Calculated properties

a free-standing (111) film of 5 cation layers cut from cubic (Fm-3m) ZrO2, at +3% biaxial strain, bare, held to its symmetry / r²SCAN+rVV10 (remark: not checked against measurements; keeps its phase only while its symmetry is held) / eff. coordination no., cation layer 1 from the surface, avg. of both faces: 6.8 / eff. coordination no., cation layer 2 from the surface, avg. of both faces: 7.8 / eff. coordination no., cation layer 3 from the surface, avg. of both faces: 7.9
free-standing wurtzite (P6_3mc) ZnO(0001) slab with 6 cation layers, 2×2 supercell, 4 OH⁻ adsorbed on the positive surface and as many H⁺ on the negative surface per 36 Å² cell / r²SCAN+rVV10 (remark: not checked against measurements; without spin, though a triplet is lower in r2SCAN+rVV10) / effective coordination number (ECoN) of cation layer 1 from the positive polar face: 6.0 / effective coordination number (ECoN) of cation layer 2 from the positive polar face: 3.9 / effective coordination number (ECoN) of cation layer 3 from the positive polar face: 4.0 / effective coordination number (ECoN) of cation layer 4 from the positive polar face: 4.0 / effective coordination number (ECoN) of cation layer 5 from the positive polar face: 4.0 / effective coordination number (ECoN) of cation layer 6 from the positive polar face: 3.1